First-principles data

Cl-covered Si(110), reaction SiCl2(g) + Cl* → SiCl3* (insertion in a surface bond) at a surface Si atom, 1.25 nm² cell by HSE06-D3(BJ)//r²SCAN+rVV10 (remark: not checked against measurements; includes the strain of a crowded layer) => pre-reaction adsorption energy, negative when bound -0.43 eV, overall reaction energy, from the separated reactants to the product -0.93 eV
a-SiO$_2$ surface, OH coverage 4.1 nm⁻², reaction OH* + EtSH → SEt* + H2O (surface group's replacement), 1.45 nm² cell by r²SCAN+rVV10 (remark: not checked against measurements; one patch of a glass that a learned potential made) => pre-reaction adsorption energy, negative when bound -0.76 eV, reaction energy from separated reactants to separated products 0.69 eV, reaction energy at the most stable site found, from separated reactants to separated products 0.39 eV, reaction energy to the adsorbed product state, referenced to the separated reactants, before desorption 0.25 eV, desorption energy of the volatile product 0.44 eV